DFT results

At the r2SCAN+rVV10 level, a C atom (bonded to 2 O, and to O of the surface) of intact adsorbed CO2 on clean a-InGaZnO$_4$ slab (coverage = 0.86/nm2) (remark: one small patch, and a learned potential made the glass; a bond of the surface opens) shows a min. C-O bond distance of 1.26 Å, a d$_{max}$(C–O) of 1.31 Å, an interatomic distance of the C-O bond (adsorbate to substrate) of 1.30 Å and a height along the surface normal, measured from the adsorbate-free slab's topmost heavy atom of 0.1 Å. According to r2SCAN+rVV10, a C atom (in C2F3O2; bonded to 2 O and C) of reacted CF3COOH (split into C2F3O2 (on Si) and H (on N)) on amorphous Si3N4 with 4.3 NH2 and 4.3 NH per nm² (coverage 0.86 per nm²) (remark: one small patch, and a learned potential made the glass; the surface is metastable, as it has a lower form; other products may be lower) has a min. C-O bond distance of 1.20 Å, a d$_{max}$(C–O) of 1.31 Å, a bond length d(C-C) of 1.55 Å and a height along the surface normal, measured from the adsorbate-free slab's topmost heavy atom of 1.0 Å. According to r2SCAN+rVV10, a C atom (in C2H3O2; bonded to 2 O and C) of reacted acetic acid (split into C2H3O2 (on Si) and H (on O)) on dried amorphous SiO2, with strained, exposed Si and 1.4 free OH per nm² (coverage 0.69 per nm²) (remark: one small patch, and a learned potential made the glass; the surface is metastable, as it has a lower form; other products may be lower) has a min. C-O bond distance of 1.21 Å, a d$_{max}$(C–O) of 1.36 Å, a bond length d(C-C) of 1.49 Å and a height along the surface normal, measured from the adsorbate-free slab's topmost heavy atom of 1.0 Å. According to r2SCAN+rVV10, a C atom (bonded to 2 O and C, and to Rh of the surface) of intact adsorbed CF3COOH on bare (111)-oriented rhodium surface (coverage = 1.01/nm2) has a min. C-O bond distance of 1.32 Å, a d$_{max}$(C–O) of 1.48 Å, a bond length d(C-C) of 1.54 Å, an interatomic distance of the C-Rh bond (adsorbate to substrate) of 2.06 Å and a height along the surface normal, measured from the adsorbate-free slab's topmost heavy atom of 2.0 Å.